Calculated properties

ZrSi₂S₆ (space group C2/c, monoclinic) by r2SCAN+rVV10 => computed band gap E_g 2.05 eV
HgAu₂Cs₂ (space group I4/mmm, tetragonal), start: r²SCAN by GW (G0W0 from r2SCAN) => computed band gap E_g 1.75 eV
InCr₂As₃ (space group P3̄m1, trigonal) by r2SCAN+rVV10 => computed band gap E_g 0.00 eV
ordered ScAs₀.₅P₀.₅ (space group R3̄m, rhombohedral) by HSE06 => computed band gap E_g 0.00 eV
Ru₂CaO₆ (space group P3̄1m, trigonal) by r²SCAN => computed band gap E_g 1.10 eV
ScMnMgO₄ (space group Imma, orthorhombic) by r2SCAN+U => computed band gap E_g 1.06 eV
MoNbLiB₆ (space group R3m, rhombohedral) by HSE06 => computed band gap E_g 0.00 eV
Fe₂SiO₃Se (space group I4/mmm, tetragonal) by r2SCAN+rVV10 => computed band gap E_g 1.02 eV
SnScF₇ (space group Imma, orthorhombic) by HSE06 => computed band gap E_g 7.62 eV
TiCrO₃ (space group P1̄, triclinic) by r2SCAN+U => computed band gap E_g 1.23 eV
rock-salt BaS by HSE06 => computed band gap E_g 3.14 eV [experiment: band gap = 3.81 eV (NaCl type, single crystal, 2 K, indirect, X conduction band to Gamma valence band)]
Be₉BO₉N (space group Cm, monoclinic) by HSE06 => computed band gap E_g 8.86 eV
ordered Mg₀.₂₅Zn₀.₇₅Se (space group Pmn2₁, orthorhombic) by HSE06 => computed band gap E_g 2.73 eV
MgNi4S5 (space group I4/mmm) by r2SCAN+rVV10 => computed band gap E_g 0.34 eV
Sc2SnTe5 (space group Cm) by r2SCAN+rVV10 => computed band gap E_g 0.00 eV
Fe3C4H6S3 (space group C2/m) by r²SCAN => computed band gap E_g 0.66 eV
NiAuO2(NO3) (space group C2) by r2SCAN+rVV10 => computed band gap E_g 0.00 eV
AuCd₂NaS₄ (space group Cmmm, orthorhombic) by r2SCANh => computed band gap E_g 0.55 eV
VInO₃ (space group Ibca, orthorhombic) by r2SCAN+U => computed band gap E_g 1.19 eV
InRuAs₂ (space group Pmn2₁, orthorhombic) by r2SCAN+rVV10 => computed band gap E_g 0.00 eV
Mn₃MoNbP₅ (space group Pnnm, orthorhombic) by r2SCAN+rVV10 => computed band gap E_g 0.00 eV
Ti2VTeSe4 (space group C2/m) by r2SCAN+rVV10 => computed band gap E_g 0.00 eV
Al₆MoTi (space group Cmmm, orthorhombic) by r²SCAN => computed band gap E_g 0.00 eV
ordered PrB₂O₄I₀.₅Cl₀.₅ (space group P1̄, triclinic) by r2SCAN+rVV10 (remark: 4f levels left out) => computed band gap E_g 3.10 eV